DFT results

crystal & symmetry & functional & remark & energy relative to the composition-weighted average of PbO2 and GeO2 in their P42/mnm forms [meV/atom] \\
\hline
PbGe3O8 & Immm & RPBE & doubtful: it includes the strain energy of another functional's geometry & 85.22 \\